Computed values

crystal	system	method	remark	result
clean Mo(110) single-crystal surface	ordered monolayer of the alkyne C8H6 (R-C≡CH → RCC* + ½ H2, R = phenyl)	r²SCAN+rVV10 on rev-vdW-DF2 geometries	this kind of calculation missed its lab check	coverage Γ of lowest E per molecule (tested at 3.58, 4.09 and 4.77) 3.58 molecules/nm²
substitutional N at the O site in a-InGaZnO with In:Ga:Zn = 2:1:3	at an O site originally bonded to Ga at 1.86 Å, Zn at 1.95 Å, Ga at 1.95 Å, Fermi level at the conduction band minimum, against ½N2 and ½O2	DD-PBE0	a learned potential made the glass; not checked against measurements, and a related check on crystals missed; one site in one model	energy required to form the defect in charge state +1 5.36 eV; energy required to form the defect in charge state -1 3.26 eV